1. Ru(0001), with a full layer of H in fcc hollows, Si atom (in a molecule with no bond to the surface; bonded to N and 3 C) of intact adsorbed trimethyl(pyrrolidino)silane, coverage 0.99 per nm²: r2SCAN ΔSCF on r2SCAN+rVV10 geometries (remark: not checked against measurements) initial-state part of the Si 2p3/2 shift (relative to Si bonded to N and 3 C in gaseous SiMe3(NC4H8), after adding the adsorbate-free surface's work function) 0.68 eV